Computed values

## a single Ag adatom at an A step (with a square microfacet) of Pt(111)
GGA-PBEsol results
nearest-neighbour distance to Pt at the foot of the step: 2.72 angstrom
Bader charge at the step's foot: 0.26 e
absolute Hirshfeld spin moment at the foot of the step: 0.00 μB